Simulation summary

ruthenium thermal ALD on the Ru(0001) surface by alternating RuF5 and Zn(C2H5)2 pulses, doses: 10 Pa for 2 s then 100 Pa for 10 s, with 5 s purges by a mean-field microkinetic model on optB88-vdW//rev-vdW-DF2 (worse than guessing on published processes) (remark: this model missed its lab check; self-limited growth, with solid C favoured; the outcome rests on a by-product's vapour pressure, which is very unsure) -> net Ru growth per cycle (100 °C) 0.63 atoms/nm², net Ru growth per cycle (200 °C) 2.7 atoms/nm²